HSE06 hybrid DFT run on monoclinic (P21/c) HfO2 with Si on 6.25% of the cation sites and Ce on 6.25% of the cation sites, stress-free, one quasi-random Hf28Si2Ce2O64 cell finished: direction-averaged clamped-strain static permittivity = 17.8, lowest principal clamped static permittivity ε^S = 15.5, intermediate principal value of the clamped static dielectric tensor = 17.9, largest principal static ε_r at constant strain = 20.0
rev-vdW-DF2 run on overlayer of CH₃CH(CH₃)O on Si-terminated TiSi(210) (b < c < a setting), 0.97 nm² cell (remark: not checked against measurements; the surface itself rearranges; at best metastable in rev-vdW-DF2; a forced packing, past saturation) finished: average formation energy ΔE_form per adsorbed species at 7.2 adsorbates/nm², with gaseous CH₄, H₂O and H₂ as references = 2.07 eV
r²SCAN+rVV10//rev-vdW-DF2 run on the reaction CH2CHCHC* → CHCHCHC* + H* on Ru(0001) (remark: the same calculation in rev-vdW-DF2 missed its lab check) finished: activation barrier relative to the adsorbed reactant = 0.24 eV
scalar-relativistic LDA run on Cs–W pair (neutral atoms, isolated), lowest electronic state found, relative to the separate atoms (remark: not checked against measurements; lacks spin-orbit coupling, which matters here) finished: interaction energy ΔE_int at 1.2 Å = 135.2 eV, interaction energy ΔE_int at 1.3 Å = 90.13 eV, interaction energy ΔE_int at 1.4 Å = 59.74 eV, interaction energy ΔE_int at 1.5 Å = 39.46 eV, interaction energy ΔE_int at 1.6 Å = 25.92 eV, interaction energy ΔE_int at 1.8 Å = 10.53 eV